Calculated properties

* surface reaction Co(CH₃NC(CH₃)NCH₂)(Me-amd)(ads) → Co(Me-amd)(ads) + CH₃NC(CH₃)NCH₂(ads) on CoSi(100) (Co/Si termination), Me-amd: N,N'-dimethylacetamidinate: RPBE//rev-vdW-DF2 (remark: no saddle, and the path may rise further) activation energy along the proposed path, from the adsorbed reactant 0.17 eV
* the reaction SiHOH* → SiOH* + H* on Ru(0001): optB88-vdW//rev-vdW-DF2 (remark: the same calculation in rev-vdW-DF2 missed its lab check; a bond is so stretched that an adsorbate may be little more than its pieces; no saddle was found on the path) activation energy along the proposed path, from the adsorbed reactant 0.00 eV
* the reaction SiClI* → SiCl* + I* on Si-terminated IrSi(011) (axes b < a < c): optB88-vdW//rev-vdW-DF2 (remark: the same calculation in rev-vdW-DF2 missed its lab check; no saddle, as the path falls straight to the products) activation energy along the proposed path, from the adsorbed reactant 0.39 eV
* surface reaction Al(CH₃)I_ads → AlI_ads + CH₃_ads over Mo(110): r²SCAN+rVV10//rev-vdW-DF2 (remark: the same calculation in rev-vdW-DF2 missed its lab check; an adsorbate has partly split; a pose with a barely broken bond is lower; no saddle, as the path falls straight to the products) activation energy along the proposed path, from the adsorbed reactant 1.15 eV
* bond scission in Ni(CO)₄* to give Ni(CO)₃* and CO* on the NiSi(111) slab terminated by Ni and Si and precovered with silicon at 5.2 atoms/nm², 1.16 nm² surface supercell: rev-vdW-DF2 (remark: this method missed its lab check on clean surfaces' barriers; the surface itself rearranges; an adsorbed state may be short-lived; the barrier may be far too high, as the top wasn't joined to the reactant; no saddle, as the path falls straight to the products) activation energy along the proposed path, from the adsorbed reactant 0.29 eV
* surface reaction SiH₂Cl* → SiH₂* + Cl* on the Si-terminated PtSi(011) surface (axes b < a < c): RPBE//rev-vdW-DF2 (remark: no saddle, as the path falls straight to the products) activation energy along the proposed path, from the adsorbed reactant 0.63 eV
* reaction Ti(N(CH3)2)(Cp)* → Ti(Cp)* + N(CH3)2* on Si-terminated C49-TiSi2(021) (axes a < c < b): RPBE//rev-vdW-DF2 (remark: no saddle was found on the path; the top lies below the separated reactants or products) activation energy along the proposed path, from the adsorbed reactant -0.11 eV
* reaction Al(CH3CH(CH2)CH3)2* → Al(CH3CH(CH2)CH3)* + CH3CH(CH2)CH3* on Al-terminated Al3Ti(110): RPBE//rev-vdW-DF2 (remark: no saddle was found on the path) activation energy along the proposed path, from the adsorbed reactant 0.22 eV
* the reaction O2* → 2 O* on Al-terminated RuAl(100) precovered with 16.7 O per nm², 1.07 nm² cell: RPBE//rev-vdW-DF2 (remark: the surface itself rearranges; the layer rearranges into a lower form than its reference; it may split as it lands; the layer has a lower arrangement that the search missed; the barrier may be too high, as the path starts above the reactants' lowest state; counts from the reactant's rearranged layer; the top may be too high, as its layer is in a higher form than the reactant's; no saddle was found on the path) activation energy along the proposed path, from the adsorbed reactant 0.23 eV
* MoSi₂(10-11) surface reaction SiBr₂I₂* → SiBr₂I* + I* (hexagonal crystal structure, Si-terminated slab): optB88-vdW//rev-vdW-DF2 (remark: the same calculation in rev-vdW-DF2 missed its lab check; the surface itself rearranges; no saddle, as the path falls straight to the products) activation energy along the proposed path, from the adsorbed reactant 0.14 eV, E_max of the proposed path vs. gas-phase reactant -0.66 eV
* the reaction cyclo[C(CH2CH3)(SiH)CHCHCHCH]* → (EtCp)* + SiH* on Si-terminated NiSi2(111): rev-vdW-DF2 (remark: this method missed its lab check; no saddle, as the path falls straight to the products) activation energy along the proposed path, from the adsorbed reactant 0.46 eV
* I loss from SiIN(CH₃)₂* to give SiN(CH₃)₂* and I* on the Si-terminated (210) facet of HfSi (axis convention b < c < a): rev-vdW-DF2 (remark: this method missed its lab check; no saddle was found on the path) activation energy along the proposed path, from the adsorbed reactant 0.16 eV
* Al–I scission in adsorbed Al(N(CH₃)₂)2I yielding surface-bound Al(N(CH₃)₂)2 and I fragments on Al/Sc-terminated Al₃Sc(111): r²SCAN+rVV10//rev-vdW-DF2 (remark: the same calculation in rev-vdW-DF2 missed its lab check; no saddle, as the path falls straight to the products) activation energy along the proposed path, from the adsorbed reactant 0.08 eV, E_max of the proposed path vs. gas-phase reactant -2.22 eV
* elementary step Al(CH₃)₂Cl* → Al(CH₃)₂* + Cl* at the Al/Co-terminated (110) surface of CoAl: r²SCAN+rVV10//rev-vdW-DF2 (remark: the same calculation in rev-vdW-DF2 missed its lab check; it probably has a faster way to split; no saddle was found on the path; the slab's lower magnetic state isn't used) activation energy along the proposed path, from the adsorbed reactant 0.00 eV, E_max of the proposed path vs. gas-phase reactant -1.72 eV
* SiHI₂(ads) → SiHI(ads) + I(ads) on Ni-terminated δ-Ni₂Si(100) (axes b < a < c): rev-vdW-DF2 (remark: this method missed its lab check; no saddle was found on the path; further bonds break past the saddle) activation energy along the proposed path, from the adsorbed reactant 0.00 eV
* the reaction SiClI2* → SiI2* + Cl* on Si-terminated tetragonal WSi2(112): optB88-vdW//rev-vdW-DF2 (remark: the same calculation in rev-vdW-DF2 missed its lab check; no saddle was found on the path) activation energy along the proposed path, from the adsorbed reactant 0.30 eV
* surface reaction Co(CO)₃(NO)_ads → Co(CO)₂(NO)_ads + CO_ads over Co(0001): r²SCAN+rVV10//rev-vdW-DF2 (remark: the same calculation in rev-vdW-DF2 missed its lab check; a ligand is bound by another atom than usual; its magnetic state may differ from rev-vdW-DF2's; it probably has a faster way to split; no saddle, as the path falls straight to the products; the top lies below the separated reactants or products) activation energy along the proposed path, from the adsorbed reactant -0.01 eV
* the reaction Al(CH3CH(CH2)CH3)(CH3)* → Al(CH3CH(CH2)CH3)* + CH3* on Al-terminated Al3Ta(110): r²SCAN+rVV10//rev-vdW-DF2 (remark: the same calculation in rev-vdW-DF2 missed its lab check; no saddle, as the path falls straight to the products; the top lies below the separated reactants or products) activation energy along the proposed path, from the adsorbed reactant 0.21 eV
* elementary step SiH₂I₂* + * → SiHI₂* + H* on NbSi₂(10-12) with Si termination: optB88-vdW//rev-vdW-DF2 (remark: the same calculation in rev-vdW-DF2 missed its lab check; an adsorbate has partly split; it probably has a faster way to split; no saddle, as the path falls straight to the products; further bonds break past the saddle) activation energy along the proposed path, from the adsorbed reactant 0.37 eV
* reaction Al(CH3CH(CH2)CH3)2(Cp)* → Al(CH3CH(CH2)CH3)2* + (Cp)* on Al-terminated γ-TiAl(110): RPBE//rev-vdW-DF2 (remark: no saddle was found on the path; the reactant is unbound in this method, so this means little; the top lies below the separated reactants or products) activation energy along the proposed path, from the adsorbed reactant -0.03 eV
* reaction Ir(EtCp)(chd)* → Ir(EtCp)* + chd* on Ir(211), chd: 1,3-cyclohexadiene: RPBE//rev-vdW-DF2 (remark: no saddle was found on the path) activation energy along the proposed path, from the adsorbed reactant 0.61 eV, E_max of the proposed path vs. gas-phase reactant -1.30 eV
* the reaction Ta(HCl)(NH2)Cl3* → Ta(NH2)Cl3* + HCl* on N-terminated ε-TaN(10-11): rev-vdW-DF2 (remark: this method missed its lab check; freeing the products takes more than this barrier; no saddle, and the path may rise further; a reactant or product has no intact minimum) activation energy along the proposed path, from the adsorbed reactant 0.00 eV
* reaction Al(C2H5)2(Cp)* → Al(C2H5)2* + (Cp)* on Al/Ni-terminated NiAl(110): optB88-vdW//rev-vdW-DF2 (remark: the same calculation in rev-vdW-DF2 missed its lab check; no saddle was found on the path) activation energy along the proposed path, from the adsorbed reactant 0.07 eV, E_max of the proposed path vs. gas-phase reactant -1.14 eV
* the reaction SiH3N(C(CH3)(NCH3))(CH3)* → SiH2N(C(CH3)(NCH3))(CH3)* + H* on Ru/Si-terminated CsCl-type RuSi(110): optB88-vdW//rev-vdW-DF2 (remark: the same calculation in rev-vdW-DF2 missed its lab check; it probably has a faster way to split; no saddle was found on the path) activation energy along the proposed path, from the adsorbed reactant 0.50 eV, E_max of the proposed path vs. gas-phase reactant -1.72 eV